DFT results

monoclinic manganese(III) orthophosphate [C2/c, monoclinic] was studied in r²SCAN+U and HSE06, where its highest polar longitudinal optical phonon frequency equals 1192 cm^-1.

trigonal BaV2SiO8 [P-3, trigonal] was studied in DFT (r2SCAN), where its highest polar longitudinal optical phonon frequency equals 1008 cm^-1.

K2Zr(IO3)6 [R-3] was studied in DFT (r2SCAN), where its highest polar longitudinal optical phonon frequency equals 830 cm^-1.

Within r²SCAN+U and HSE06, monoclinic Ge2V2O7 [C2/c, monoclinic] is found to have a highest polar longitudinal optical phonon frequency of 956 cm^-1.

Within r²SCAN and r²SCAN+rVV10, tetragonal BiOS [I4/mmm, tetragonal] is found to have a highest polar longitudinal optical phonon frequency of 510 cm^-1.

Within DFT (r2SCAN), CaBiCuS3 [P21/m] is found to have a highest polar longitudinal optical phonon frequency of 289 cm^-1.

Within r²SCAN and r²SCAN+rVV10, CuC2NH2Br [P-1] is found to have a highest polar longitudinal optical phonon frequency of 3177 cm^-1.

orthorhombic terbium orthochromite was studied in r²SCAN+U and HSE06, where its highest polar longitudinal optical phonon frequency equals 722 cm^-1.

Within r²SCAN+U and HSE06, jarosite-type RbFe3(SeO4)2(OH)6 is found to have a highest polar longitudinal optical phonon frequency of 3618 cm^-1.

Within r²SCAN+U and HSE06, monoclinic La2AlVO6 [P21/c, monoclinic] is found to have a highest polar longitudinal optical phonon frequency of 740 cm^-1.

monoclinic NaEr(SO4)2 [P21/m, monoclinic] was studied in DFT (r2SCAN), where its highest polar longitudinal optical phonon frequency equals 1314 cm^-1.

tetragonal CuAlSnSe4 [I-4, tetragonal] was studied in r²SCAN and r²SCAN+rVV10, where its highest polar longitudinal optical phonon frequency equals 370 cm^-1.